Crystal; Space group; System; Theory; Remark; Result
near-surface outward diffusion of atomic F in the Si-terminated TaSi₂(101̄2) slab; -; the most weakly bound atom of an adsorbed layer of 4.9 F atoms/nm² (5 per cell), with the others left on the surface, from its most stable site up to 2.15 Å deep to that on the surface; rev-vdW-DF2 + harmonic transition-state theory; "not checked against measurements; a host atom moved far off its site"; "log10 of the rate constant in s⁻¹ (200 °C) 9.2; log10 of the rate constant in s⁻¹ (300 °C) 9.8; log10 of the rate constant in s⁻¹ (400 °C) 10.3"
Co/Si-terminated CoSi₂(110) with adsorbed SiH₃CH₂CHCH₂; -; -; r2SCAN+rVV10//rev-vdW-DF2; the same calculation in rev-vdW-DF2 missed its lab check on binding energies; "harmonic free energy of adsorption at 10 Pa (200 °C) -0.14 eV; harmonic free energy of adsorption at 10 Pa (300 °C) 0.15 eV; harmonic free energy of adsorption at 10 Pa (400 °C) 0.43 eV"
wurtzite Al₀.₆₇Sc₀.₃₃N(0001) film sandwiched between two W(110) electrodes under short-circuit boundary conditions; -; 8 cation planes thick, ordered alloy with zigzag chains of the rarer cation, bcc W strained to fit the film, abrupt single-domain model, polarized from bottom to top, with one N moved from the film's outermost layer into the electrode at the top interface, one per 83 Å², neutral cell, planes counted from the interface that the polarization points away from; r2SCAN+rVV10; not checked against measurements; "density of states at the Fermi level in cation plane 7 0.016 per eV per cation; density of states at the Fermi level in cation plane 8 0.071 per eV per cation"
HfO₄Zr; Pc; (Y_Hf + V_O) complex, polar orthorhombic phase, Hf and Zr in alternate (001) planes, charge 0, spin 1/2, on the O site with 2 Hf and 1 Zr at a mean 2.11 Å, about C1 symmetry, nucleus: Zr with 6 O at 2.03 to 2.22 Å, with the most spin; HSE06 hybrid DFT; "the isotropic part is numerically unsure by about 3 MHz; the isotropic part lacks core polarization"; "principal ⁹¹Zr hyperfine value (smallest in size) -65.8 MHz; principal ⁹¹Zr hyperfine value (middle in size) -70.4 MHz; principal ⁹¹Zr hyperfine value (largest in size) -107 MHz"
Nb(110) slab, initially bare, with F surface coverage of 4.3 atoms per square nanometre; -; reaction 1/2 F2(g) → F(surface), 0.92 nm² cell; RPBE//r2SCAN+rVV10; r2SCAN+rVV10 missed its lab check; "mean reaction energy (from zero up to this coverage) -4.38 eV; mean reaction energy (from 3.3 per nm² up to this coverage) -4.33 eV"
hydroxylated monoclinic ZrO₂(1̄11) surface (4.5 bridging OH/nm²); -; Hf atom (bonded to 4 N, and to 2 O of the surface) of intact adsorbed Hf(NMe2)4, coverage 0.75 per nm²; PBEsol ΔSCF on r2SCAN+rVV10 geometries; "its lab check passed, but had no case like this; its calibration, in a metal, may not carry over; a bond of the surface opens; less sure for a transition metal in a compound"; core-level Hf 4f7/2 binding energy (from the vacuum level of the adsorbate-free surface, calibrated to one measured line) 20.14 eV
gaseous C2H5F; -; name: fluoroethane; G0W0@ωB97X-D3(BJ)//ωB97X-D3(BJ); -; "binding energy of occupied level 1 (counted from the highest, with levels of like energy grouped) 12.7 eV; binding energy of occupied level 2 (counted from the highest, with levels of like energy grouped) 12.8 eV; binding energy of occupied level 3 (counted from the highest, with levels of like energy grouped) 14.3 eV; binding energy of occupied level 4 (counted from the highest, with levels of like energy grouped) 14.6 eV; binding energy of occupied level 5 (counted from the highest, with levels of like energy grouped) 16.0 eV; binding energy of occupied level 6 (counted from the highest, with levels of like energy grouped) 17.3 eV"
Ge(111), with one H on each top Ge atom; -; etch step (*Ge)3GeF + HF(g) + NH3(g) → (*Ge)2GeF2 + *GeH + NH3(g) (HF breaking the Ge-Ge back bond, with NH3 as the proton's relay), 1.25 nm² cell; HSE06-D3(BJ)//r2SCAN+rVV10; its k-points omit Γ, so the gap may be too wide; "calculated gap of the thin slab with its surface states (before the step) 1.82 eV; highest occupied level of the slab (before the step, relative to vacuum) -5.17 eV; lowest unoccupied level of the slab (before the step, relative to vacuum) -3.36 eV; calculated gap of the thin slab with its surface states (after the step, with any gaseous product gone) 1.89 eV; highest occupied level of the slab (after the step, with any gaseous product gone, relative to vacuum) -5.38 eV; lowest unoccupied level of the slab (after the step, with any gaseous product gone, relative to vacuum) -3.49 eV"
a single Co adatom on one layer of pseudomorphic Ir on Rh(111); -; -; DFT (PBEsol); the added element's arrangement is assumed; "distance to the nearest Ir atom (at its lowest site) 2.34 Å; height above the clean surface's outermost atom (at its lowest site) 1.74 Å; Bader charge (at its lowest site) 0.38 e; magnitude of its Hirshfeld spin moment (at its lowest site) 1.86 μB; energy in the hcp hollow less that in the fcc hollow -0.067 eV"
beta-N₄Si₃; -; point defect Sc_Si, charge 0, spin 1/2, about Cs symmetry, nucleus: Si with 4 N at 1.71 to 1.74 Å, 1.74 Å from the atom with the most spin, the lower in isotropic coupling's size of 2 such; PBEsol on HSE06 geometries; -; net spin on the atom (in its Voronoi cell) 0.004 electrons
(0001) surface of GaN with an F : top-Ga ratio of 3 : 4; -; reaction Ga* + F* + SiH4(g) → GaH* + SiH3F(g) at a top Ga atom (originally bonded to 3 N and 3 F), 1.40 nm² cell; ωB97M-V//r2SCAN+rVV10; "not checked against measurements; the polar slab has an unscreened field"; reaction energy of the ligand's uptake -0.23 eV
layered hexagonal (held flat) ZnO with La on 8.33% of the cation sites and compensating vacancies on 4.17% of the cation sites; -; stress-free, one quasi-random Zn42La4O48 cell; r2SCAN+rVV10; the same calculation in HSE06 missed its lab check; calculated band gap (counting any defect levels) 1.38 eV
hexagonal La₂O₃; -; substitutional vanadium on the La site, charge 0, spin 1, about C3v symmetry; r2SCAN on HSE06 geometries; -; "net spin on all the La atoms 0.03 electrons; net spin on all the O atoms 0.13 electrons; net spin on all the V atoms 1.83 electrons"
MgSe₂Zn; P4̄m2; point defect Cu_Zn, an ordered alloy, in the growth that favours it most, with chemical potentials relative to the elements of -0.31 eV for Cu and -1.59 eV for Zn; r2SCAN+rVV10 with HSE06 band edges; not checked against measurements; "formation energy with Fermi level at valence band top (charge +1) 0.42 eV; formation energy with Fermi level at valence band top (charge 0) 0.80 eV; formation energy with Fermi level at valence band top (charge -1) 1.93 eV; formation energy with Fermi level in mid gap 0.46 eV"
bare Re(0001); -; ordered monolayer of the thiol C6H6S (R-SH → RS* + ½ H2, R = phenyl), 5.08 molecules per nm², 2 per cell; optB88-vdW on rev-vdW-DF2 geometries; not checked against measurements; reaction energy per molecule (from the uncoated surface and the gas, negative if favourable) -2.21 eV
the gas-phase protolysis SiH(CH3)2(OCH3) + CH3OH → SiH(CH3)(OCH3)2 + CH4; -; -; ωB97X-D3(BJ); -; "reaction entropy at 298 K and 1 bar -25.5 J/(mol K); zero-point contribution to the reaction enthalpy -0.9 kJ/mol"